Calculated properties

pair of bare Cu(111) and, as its reference, amorphous SiO2 with 4.1 OH/nm², initial uptake of HfCl4 after the inhibitor methanesulfonic acid (100 Pa; a layer with a one-molecule gap in each cell wherever it stays), precursor partial pressure 10 Pa by transition-state theory on r2SCAN+rVV10 (no better than guessing on published processes) (remark: this method missed its lab check on sticking probabilities; first steps on ideal surfaces, not a film's selectivity; one patch of a glass that a learned potential made; the slab has a lower form; this approach missed its lab check on selectivity; uptake on Cu(111) is rough; uptake on SiO2 may be too low) -> log10 of the uptake rate on Cu(111) over that on SiO2 (150 °C) 0.6, log10 of the uptake rate on Cu(111) over that on SiO2 (250 °C) 1.3